Computed values

Formula  Space group  experiment  Theory  Remark  Result
Ba$_5$CaC$_{12}$O$_{12}$N$_{12}$  P-1, #2  -  r²SCAN+rVV10  -  pressure derivative of the average refractive index (dn/dP) 13.10 10⁻³ per GPa; maximum stress-optic coefficient 20.8 per TPa; maximum acousto-optic figure of merit M$_2$ for longitudinal waves 9.21 10⁻¹⁵ s³/kg; max. Brillouin FOM (n⁷p²/ρv) 287 10⁻⁹ m² s/kg
CoNiBeSi$_2$  P3m1, #156  -  DFT (r2SCAN)  -  electron-phonon resistivity at 300 K 7.1 μΩ·cm
KNa$_2$MgP  P4/nmm, #129  -  r²SCAN+rVV10, for the best-conducting or the mean polarisation  -  photon energy at which the interband ε$_2$ reaches 1 for the best-conducting or the mean polarization 2.27 eV; lowest plasmon energy (best-conducting or mean polarization) 1.94 eV
SiPCl  P3m1, #156  -  hybrid DFT (HSE06)  -  calculated bandgap energy 3.07 eV
sophiite (Zn$_2$(SeO$_3$)Cl$_2$)  -  refractive index 1.75 (sophiite, at 589 nm, greatest principal value)  r²SCAN, of the electrons alone, at long wavelengths  -  refractive index (RI) 1.779; optical anisotropy Δn 0.022
skutterudite IrSb$_3$  -  density 9.35 g/cm³ (skutterudite)  DFT (r2SCAN)  -  ρ$_{calc}$ 9.13 g/cc; signed distance to the hull of all other phases (positive above) -77 meV atom⁻¹; crystal binding energy relative to isolated atoms 4.09 eV per atom
Tl$_3$TaO$_4$  P6$_3$, #173  -  r²SCAN+rVV10  -  E$_f$ -1.75 eV per atom
BaSrNi2P2  P-3m1  -  DFT (r2SCAN)  the magnetic order is undecided  net magnetization 0.04 μB/atom
Li$_2$CaGeO$_4$  Pmn2$_1$, #31  -  DFT (r2SCAN)  without LO-TO splitting  highest-frequency Γ mode without LO–TO splitting 800 cm⁻¹
NaVO$_3$  P2$_1$/m, #11  -  DFT (r2SCAN)  -  high-frequency dielectric constant 3.13; frequency of the lowest Γ-point optical mode 54 cm⁻¹; top of the phonon spectrum at Γ with the LO–TO correction applied 1028 cm⁻¹; frequency of the softest polar mode 114 cm⁻¹; static birefringence Δn(0) 1.26
Mg(BF$_4$)F  C2/c, #15  -  DFT (r2SCAN)  -  high-frequency dielectric constant 1.83
Mg$_3$SnTe  P3m1, #156  -  r²SCAN+rVV10  -  average volume per atom 27.9 A^3/atom